Calculated properties

HSE06 ΔSCF on r2SCAN+rVV10 geometries gives a C atom (in C8H20N3W; bonded to N and 3 C; one of 2 alike) of the adsorbed product of the step N-W(NtBu)2(NMe2)* + NH3 → N-W(NtBu)2(NH2)* + HNMe2 (earlier: W(NtBu)2(NMe2)2 binds at N-H and loses NMe2 as HNMe2) on (0001) surface of β-Si3N4 with NH2 and NH coverages of 6.0 and 6.0 nm⁻² (surface coverage 0.67 nm⁻²) (remark: not checked against measurements; the product may have lower forms) a core-level C 1s binding-energy shift (relative to C bonded to N and 3 C in gaseous W(NtBu)2(NMe2)2) of -0.84 eV.

r2SCAN ΔSCF on r2SCAN+rVV10 geometries gives a C atom (in C2H7O3Si; bonded to 3 H and O; one of 2 alike) of the adsorbed product of the step O-Si(OMe)3* + H2O → O-Si(OH)(OMe)2* + MeOH (earlier: Si(OMe)4 binds at O-H and loses OMe as MeOH) on OH-terminated amorphous SiO2 (4.1 OH nm⁻²) (surface coverage 0.69 nm⁻²) (remark: not checked against measurements; one small patch, and a learned potential made the glass; the surface is metastable, as it has a lower form; the product may have lower forms) a core-level C 1s binding-energy shift (relative to C bonded to 3 H and O in gaseous Si(OMe)4) of -0.08 eV, an initial-state part of the C 1s shift (relative to C bonded to 3 H and O in gaseous Si(OMe)4) of 0.34 eV and a final-state (screening) part of the C 1s shift (relative to C bonded to 3 H and O in gaseous Si(OMe)4) of -0.42 eV.

r2SCAN ΔSCF on r2SCAN+rVV10 geometries predicts that a C atom (bonded to H and 2 C; one of 3 alike) of intact adsorbed MgCp2 on monoclinic HfO2(-111) fluorinated to 18.3 F atoms/nm² (surface coverage 0.76 nm⁻²) (remark: not checked against measurements; the surface is metastable, as it has a lower form; partly dissociated, with a bond stretched by over 18%; a bond of the surface opens; less sure, as electrons probably drifted into a level that the hole pulls down) has a core-level C 1s binding-energy shift (relative to C bonded to H, 2 C and Mg in gaseous MgCp2) of 1.06 eV and a final-state (screening) part of the C 1s shift (relative to C bonded to H, 2 C and Mg in gaseous MgCp2) of -1.18 eV.

r2SCAN ΔSCF on r2SCAN+rVV10 geometries gives a C atom (in C4H10O2Si; bonded to 3 H and C; one of 2 alike) of the adsorbed product of the step O-H* + O-Si(OEt)3* → (O)2Si(OEt)2* + EtOH (earlier: Si(OEt)4 binds at O-H and loses OEt as EtOH) on hydroxylated α-Al2O3(0001), with 15.3 bridging OH per nm² (coverage 0.73 per nm²) (remark: not checked against measurements; the product may have lower forms) a core-level C 1s binding-energy shift (relative to C bonded to 3 H and C in gaseous Si(OEt)4) of -0.99 eV, an initial-state part of the C 1s shift (relative to C bonded to 3 H and C in gaseous Si(OEt)4) of -0.29 eV and a final-state (screening) part of the C 1s shift (relative to C bonded to 3 H and C in gaseous Si(OEt)4) of -0.70 eV.

RPBE ΔSCF on r2SCAN+rVV10 geometries gives a C atom (bonded to 3 H and C; one of 3 alike) of intact adsorbed (3-aminopropyl)triethoxysilane on (2×2)-O/Ru(0001) (0.25 ML, hcp hollow) (surface coverage 0.57 nm⁻²) (remark: not checked against measurements; the hole is probably overscreened in this small cell; a charge-transfer final state, so the main line may lie higher) a core-level C 1s binding-energy shift (relative to C bonded to 3 H and C in gaseous APTES, after adding the adsorbate-free surface's work function) of 0.74 eV.

PBEsol ΔSCF on r2SCAN+rVV10 geometries gives a C atom (in C4H12N2Ti; bonded to 3 H and N; C-N 1.44 Å) of the adsorbed product of the step Ti(NMe2)3* → Ti(NMe2)2* + NMe2* (earlier: Ti(NMe2)4 dissociates at its bond to NMe2) on clean (110) surface of molybdenum (surface coverage 0.89 nm⁻²) (remark: not checked against measurements; the product may have lower forms; the hole is probably overscreened in this small cell) a core-level C 1s binding-energy shift (relative to C bonded to 3 H and N in gaseous Ti(NMe2)4, a mean over 8 such atoms, after adding the adsorbate-free surface's work function) of -0.50 eV.

r2SCAN ΔSCF on r2SCAN+rVV10 geometries gives a C atom (in C6H14N; bonded to H, N and 2 C; one of 2 alike) of the adsorbed product of the step SiH3(NiPr2) → SiH3* + NiPr2* on clean (111) surface of copper (surface coverage 1.14 nm⁻²) (remark: not checked against measurements; the product may have lower forms) a core-level C 1s binding-energy shift (relative to C bonded to H, N and 2 C in gaseous SiH3(NiPr2), after adding the adsorbate-free surface's work function) of -1.44 eV, an initial-state part of the C 1s shift (relative to C bonded to H, N and 2 C in gaseous SiH3(NiPr2), after adding the adsorbate-free surface's work function) of 1.03 eV and a final-state (screening) part of the C 1s shift (relative to C bonded to H, N and 2 C in gaseous SiH3(NiPr2), after adding the adsorbate-free surface's work function) of -2.47 eV.

HSE06 ΔSCF on r2SCAN+rVV10 geometries predicts that a C atom (bonded to 3 H and N; one of 4 alike) of intact adsorbed SiMe2(NMe2)2 on clean InP(110) surface (surface coverage 0.68 nm⁻²) (remark: not checked against measurements) has a core-level C 1s binding-energy shift (relative to C bonded to 3 H and N in gaseous SiMe2(NMe2)2) of -0.17 eV.

r2SCAN ΔSCF on r2SCAN+rVV10 geometries gives a C atom (bonded to 3 H and Ga; one of 2 alike) of intact adsorbed GaMe3 on bare monoclinic ZrO2(-111) (coverage 0.75 per nm²) (remark: not checked against measurements) a core-level C 1s binding-energy shift (relative to C bonded to 3 H and Ga in gaseous GaMe3) of -1.04 eV, an initial-state part of the C 1s shift (relative to C bonded to 3 H and Ga in gaseous GaMe3) of 0.26 eV and a final-state (screening) part of the C 1s shift (relative to C bonded to 3 H and Ga in gaseous GaMe3) of -1.30 eV.

HSE06 ΔSCF gives a C atom (bonded to 4 Si at 1.86 to 1.90 Å; 2.3 Å from the defect's centre; 3.7 Å into the 4H-SiC from the interface) at interstitial H (charge -1; 5.5 Å into the 4H-SiC from the interface) in a stack of SiO2 on 4H-SiC(1-100) (remark: atoms' shifts narrowly missed their lab check; one small model of the interface) a core-level C 1s binding-energy shift (relative to the same atom without the defect) of -0.75 eV.

PBEsol ΔSCF on r2SCAN+rVV10 geometries predicts that a C atom (bonded to H, 2 C and Ru, and to W of the surface) of intact adsorbed Ru(EtCp)2 on clean (110) surface of tungsten (surface coverage 0.88 nm⁻²) (remark: not checked against measurements; partly dissociated, with a bond stretched by over 18%) has a core-level C 1s binding-energy shift (relative to C bonded to H, 2 C and Ru in gaseous Ru(EtCp)2, 1.43, 1.43 and 2.18 Å from its heavy neighbours, after adding the adsorbate-free surface's work function) of -0.57 eV.